Compound & Symmetry & Method & Calculated E$_{g}$^dir [eV] \\
\hline
LiZnPS$_{4}$ & #82 & HSE06 & 4.26 \\